Simulation summary

With HISS, we obtain for the intermetallic Pt2Cu13 (100) surface (space group No. 2) (10.6 Å thick film) a DOS near EF (about ±0.2 eV) of 0.239 states/eV per atom. With DFT-PBEsol, we obtain for WVO4 (tungsten vanadium oxide) (space group No. 31) a net spin moment of 0.2 μ_B/atom. With hybrid DFT (HSE06), we obtain for CsRbIn2O2 (space group Cm) a calculated bandgap of 1.3 eV. With DFT (r2SCAN), we obtain for intermetallic Ni2AgCu3 (space group No. 123) (remark: doubtful) a unit cell dimension c of 10.02 Å. With DFT (r2SCAN), we obtain for the Ti4SiC2Sb (11-20) surface (space group No. 187) (6.2 Å thick film) a DOS near EF (about ±0.2 eV) of 0.559 states/eV per atom. With r²SCAN+SOC, we obtain for intermetallic TiNb4 (space group No. 87) a DOS near EF (about ±0.4 eV) of 1.410 states/eV per atom. Calculations on neutral V_O (next to 3 Y) in barium yttrium oxide (space group No. 63) (cell size N_atoms = 28) with DFT (r2SCAN) yield an average outward displacement of the defect's nearest neighbors of 0.052 Å and a largest host-atom relaxation distance of 0.068 Å. With r²SCAN+SOC, we obtain for a neutral Al-on-Pt antisite in Mo6PtAl (space group P-4m2) (32-atom cell) a DOS near EF (about ±0.4 eV) of 0.647 states/eV per atom. Calculations on Ti_Zr (site 1 of 2) in Zr3Ta4C7 (zirconium tantalum carbide) (space group No. 12) (1 in every 9 substituted) with DFT-PBEsol yield a ΔE_sub of 0.3 eV. With DFT-PBEsol, we obtain for neutral V_Cl in TlCdSbCl6 (space group No. 149) (cell size N_atoms = 27) a net magnetic moment of the simulation cell (spin only) of 0.999 μB and a highest spin magnetic moment among all atomic sites of 0.338 μB. Calculations on a (101) slab of NbMoN (niobium molybdenum nitride) (space group No. 129) (11.4 Å thick film) with DFT-PBEsol yield a DOS near EF (about ±0.2 eV) of 0.521 states/eV per atom. Calculations on neutral V_C (next to 3 Ta and 3 Ti) in Ta3WTi2C6 (tantalum tungsten titanium carbide) (space group No. 2) (24 atoms per supercell, pure elements as reference) with PET-OMAD-S (machine-learned potential) yield a formation energy E_f of 0.8 eV. With hybrid DFT (HSE06), we obtain for the (11-20) surface of Cd4HgS2Se3 (space group R3m) (8.5 Å film) a calculated bandgap of 2.1 eV. Calculations on the intermetallic CrRu2 (100) surface (space group No. 12) (18.5 Å thick film) with DFT-PBEsol yield a DOS near EF (about ±0.2 eV) of 1.074 states/eV per atom. Calculations on Nb_Zr in Zr2WGe2 (zirconium tungsten germanide) (space group No. 127) (1 in every 12 substituted) with r²SCAN+SOC yield a DOS near EF (about ±0.4 eV) of 0.336 states/eV per atom. With MS-PBEl, we obtain for neutral V_Sn (11-fold site) in intermetallic Ca2Pd3Sn2 (space group No. 160) (28 atoms per supercell, pure elements as reference) (remark: doubtful: it includes the strain energy of another functional's geometry) a formation energy E_f of 1.4 eV. Calculations on a (100) film of Mg2Ag2In (about 8 Å thick (on the ordered crystal's own axes), with Cu for the outermost Ag) with hybrid DFT (HSE06) yield a calculated bandgap of 0.0 eV. With rVV10, we obtain for a (010) slab of YNbIr2Sb2 (yttrium niobium iridium antimonide) (space group No. 31) (9.0 Å thick film) an ionization potential of 3.8 eV. Calculations on an atomically thin sheet of TaMoS3Se (space group No. 8) (1-layer) with MVS (remark: doubtful) yield an E_vac − EF of 6.0 eV. Calculations on intermetallic Ta5Nb3 (space group No. 123) with hybrid DFT (HSE06) yield a calculated bandgap of 0.0 eV. Calculations on intermetallic Nb3VRh4In2 (space group No. 38) with DFT-PBEsol yield an average volume per atom of 16 Å³/atom. With TM, we obtain for neutral Pt_Se (site 1 of 2) in a sheet of Pt2SSe3 (cell size N_atoms = 24) (remark: doubtful) an electron affinity of 4.4 eV. With vdW-DF3-opt1, we obtain for a sheet of Li2TeCl6 (space group P-31m) (1 layer) an average electron effective mass of 1.01 m0. With DFT (r2SCAN), we obtain for intermetallic Cr2Pd3Pt3 (space group No. 69) a calculated bandgap of 0.0 eV. Calculations on a (100)-oriented film of LaTaGe (lanthanum tantalum germanide) (around 8 Å in thickness, indices relative to the ordered structure's axes, outermost La exchanged for Ce) with HISS yield a calculated bandgap of 0.0 eV. Calculations on a (100)-oriented film of intermetallic Cr4Ru (around 10 Å thick, {210} surface in the parent cubic setting, substitutional Ta on the outermost Cr sites) with BEEF-vdW (remark: doubtful) yield a DOS near EF (about ±0.2 eV) of 1.075 states/eV per atom, a spin polarization P close to the Fermi level of -11.29 % and a highest spin magnetic moment among all atomic sites of 0.887 μB. With PET-OMat-S (machine-learned potential), we obtain for Mg2HgZnSe4 (magnesium mercury zinc selenide) (space group No. 121) an elastic stiffness coefficient c44 of 24.41 GPa, a ν (Hill average) of 0.331, a vL (polycrystal) of 3.809 km/s, a S-wave velocity of the polycrystalline material of 1.915 km/s and a Debye temperature (elastic) of 213.3 K. With HSE06+D3(BJ), we obtain for Ga6Te4SeS (space group No. 8) a calculated bandgap of 1.7 eV. Calculations on a (100) slab of Ti2IrGe2 (titanium iridium germanide) (space group No. 128) (12.8 Å thick film) with hybrid DFT (HSE06) (remark: doubtful: it includes the strain energy of another functional's geometry) yield a surface energy σ of 1.6 J/m2. Calculations on Ga_C in CN (space group No. 58) (1 in every 32 substituted) with DFT (r2SCAN) yield a ΔE_sub of 4.2 eV. Calculations on K_Sr (site 2 of 2) in Sr3Fe2CoO9 (strontium iron cobalt oxide) (space group No. 164) (1 in every 9 substituted) with DFT (r2SCAN) (remark: doubtful: the cells may differ in a second way, such as a distortion that only some of them made, so their differences needn't come from the stated change) yield an a-axis lattice constant of 5.409 Å, a unit cell dimension c of 6.616 Å, an avg. dopant–NN distance (12 neighbors) of 2.758 Å and a lattice volume change on a per-atom basis of 1.057 %. With hybrid DFT (HSE06), we obtain for the PbFCl-type NdSF (100) surface (3.9 Å thick film) a highest spin magnetic moment among all atomic sites of 2.835 μB.